Simulation summary

gas-phase DEA channel C2H5Cl + e⁻ → CH2ClCH2⁻ (as loosely bound fragments) + H, parent molecule: chloroethane by B2GP-PLYP-D3(BJ)//ωB97X-D3(BJ) (remark: not checked against measurements) => thermochemical reaction threshold ΔE(0 K) 1.29 eV